Q: What does PBE give for Ni3In2Sb2 (C2/m)?
A: The formation energy is -0.19 eV/atom.

Task: estimate the PBE result for MgGaInO$_4$ (R3m) (remark: doubtful: it includes the strain energy of another functional's geometry).
Answer: formation energy -1.94 eV/atom

Q: What does PET-MAD-S 1.6 (machine-learned potential) give for Nb$_4$Ta$_2$N$_3$ (C2/m)?
A: The formation energy is -1.06 eV/atom.

Task: estimate the PBE+D3(BJ) result for a free-standing 2D crystal of SnVS$_4$ (C2/m) (1-layer).
Answer: formation energy -0.56 eV/atom

Task: estimate the r²SCAN+rVV10 result for NiIrSi (P-62m) (remark: doubtful: it includes the strain energy of another functional's geometry).
Answer: formation energy -0.53 eV/atom

Task: estimate the PET-OMat-S (machine-learned potential) result for TaNbN2 (C2).
Answer: formation energy -1.12 eV/atom

Task: estimate the PBE+rVV10L result for Ag10SbPS8 (Cm) (remark: doubtful: it includes the strain energy of another functional's geometry).
Answer: formation energy -0.11 eV/atom

Task: estimate the MACE-MPA-0+D3(BJ) (machine-learned potential) result for a free-standing 2D crystal of ZrHf$_2$S$_6$ (C2/m) (1-layer).
Answer: formation energy -1.58 eV/atom

Q: What does r2SCAN give for HfOs2 (P63/mmc) (remark: doubtful: it includes the strain energy of another functional's geometry)?
A: The formation energy is -0.43 eV/atom.

Q: What does LDA give for InSc$_2$Y$_2$N$_5$ (C2/m)?
A: The formation energy is -1.73 eV/atom.

Q: What does MS2 give for AlGa$_2$In$_2$P$_4$As (Cm) (remark: doubtful: it includes the strain energy of another functional's geometry)?
A: The formation energy is -0.38 eV/atom.

Task: estimate the PBEsol result for VTiSi$_4$ (P2$_1$/m).
Answer: formation energy -0.52 eV/atom

Q: What does r2SCAN give for Au$_5$Pt$_3$Sr$_8$As$_8$ (Amm2) (remark: doubtful: it includes the strain energy of another functional's geometry)?
A: The formation energy is -1.11 eV/atom.

Task: estimate the LDA result for AlMn$_3$ (Fm-3m) (remark: not the ground state; doubtful: it includes the strain energy of another functional's geometry).
Answer: formation energy -0.03 eV/atom

Task: estimate the PBEsol result for Cd$_2$Mg$_2$Se$_3$S (Cm).
Answer: formation energy -0.92 eV/atom

Task: estimate the LDA result for Ni$_2$CoSi$_6$ (P-3m1) (remark: doubtful: it includes the strain energy of another functional's geometry).
Answer: formation energy -0.44 eV/atom

Q: What does LDA give for SnGeSe4 (P2/m) (remark: doubtful: it includes the strain energy of another functional's geometry)?
A: The formation energy is -0.21 eV/atom.

Q: What does r2SCAN give for Cs2HfF6 (P-3m1) (remark: doubtful: it includes the strain energy of another functional's geometry)?
A: The formation energy is -3.71 eV/atom.

Task: estimate the PBE+D3(BJ) result for a free-standing 2D crystal of BiNbCl (P3m1) (1-layer).
Answer: formation energy -0.38 eV/atom

Q: What does PBEsol give for Cd$_2$ZnMg$_2$O$_5$ (Cm)?
A: The formation energy is -1.77 eV/atom.

Q: What does PET-MAD-S 1.6 (machine-learned potential) give for GaTlTeS (R3m) (remark: doubtful: it includes the strain energy of another functional's geometry)?
A: The formation energy is -0.30 eV/atom.

Q: What does LDA give for TaNa$_3$Sb$_2$O$_9$ (P-3m1)?
A: The formation energy is -2.24 eV/atom.

Q: What does LAK give for a free-standing 2D crystal of In$_5$AlSe$_6$ (remark: doubtful: it includes the strain energy of another functional's geometry)?
A: The formation energy is -0.71 eV/atom.

Q: What does PBE+D3 give for GeSiO$_4$ (P2$_1$) (remark: doubtful: it includes the strain energy of another functional's geometry)?
A: The formation energy is -2.13 eV/atom.

Task: estimate the PBE result for Nb$_3$Ti$_2$HfN$_6$ (Pmm2).
Answer: formation energy -1.34 eV/atom

Task: estimate the LDA result for ScInN$_2$ (Pmmn).
Answer: formation energy -1.14 eV/atom

Q: What does MACE-MPA-0 (machine-learned potential) give for PdFeSrGe$_2$ (I-4m2)?
A: The formation energy is -0.48 eV/atom.

Q: What does PBEsol give for Pd$_3$CuZr$_3$Si$_2$ (P-62m)?
A: The formation energy is -0.87 eV/atom.

Task: estimate the r2SCAN result for Ba10InAl10Bi (Pmm2).
Answer: formation energy -0.44 eV/atom

Task: estimate the PET-MAD-S 1.6 (machine-learned potential) result for AlSc$_3$N$_4$ (R-3m).
Answer: formation energy -2.00 eV/atom

Task: estimate the SevenNet-0 (machine-learned potential) result for ZrSeTe (P3m1) (remark: doubtful: it includes the strain energy of another functional's geometry).
Answer: formation energy -1.09 eV/atom

Q: What does BLYP give for Al$_2$GaScO$_6$ (R3) (remark: doubtful: it includes the strain energy of another functional's geometry)?
A: The formation energy is -2.91 eV/atom.